First-principles data

Q: What does transition-state theory on r2SCAN+rVV10 give for a single Nb adatom at a close-packed step of Cu(100) (remark: this method missed its lab check on barriers; the adatom is metastable, as it's lower once it enters or rearranges the surface; functionals disagree on its spin)?
A: The adatom jump rate per path on the terrace at 25 °C is 2900 s⁻¹, the adatom jump rate per path on the terrace at 100 °C is 190000 s⁻¹, the adatom jump rate per path on the terrace at 250 °C is 2.2e+07 s⁻¹ and the adatom jump rate per path on the terrace at 400 °C is 3e+08 s⁻¹.

Q: What does transition-state theory on PBEsol with r2SCAN+rVV10's prefactor give for a single gold adatom at the B-type step edge, with its triangular microfacet, on aluminum (111) (remark: the same calculation in r2SCAN+rVV10 missed its lab check on barriers; only a scale, as the barrier is under 3 kT)?
A: The adatom jump rate per path on the terrace at 25 °C is 9.3e+10 s⁻¹, the adatom jump rate per path on the terrace at 100 °C is 1.6e+11 s⁻¹, the adatom jump rate per path on the terrace at 250 °C is 3e+11 s⁻¹ and the adatom jump rate per path on the terrace at 400 °C is 4.2e+11 s⁻¹.